DFT results

| Formula | Symmetry | Case | Functional | Result |
|---|---|---|---|---|
| In4Ga2As3P3 | P1 | - | HSE06 | calculated VBM–CBM gap 1.02 eV |
| NaH6Al3Se2O14 | No. 166 | neutral H vacancy (V_H), cell size N_atoms = 26 | PBE | total magnetic moment per cell 1 μB; max. atomic spin moment ms 0.433 μB |